[PBEsol ΔSCF on r²SCAN geometries] IGZO (#10), point defect W_In, Ga and Zn ordered in rows, charge +3, on the In site with 6 O at 2.15 to 2.21 Å, atom: In with 7 O at 2.09 to 2.55 Å, 3.4 Å from the defect (remark: such values missed their lab check, which had only other elements): indium 3d core-electron binding energy minus its value at the same site in the defect-free lattice = 1.15 eV, In 3d core-level binding energy shift relative to the average over In sites in the perfect crystal = 1.12 eV
[PBEsol ΔSCF on r²SCAN geometries] c-indium(III) oxide, point defect O_i, charge 0, atom: In with 7 O at 2.16 to 2.24 Å, 2.2 Å from the defect (remark: such values missed their lab check, which had only other elements): indium 3d core-electron binding energy minus its value at the same site in the defect-free lattice = -0.04 eV, In 3d core-level binding energy shift relative to the average over In sites in the perfect crystal = -0.03 eV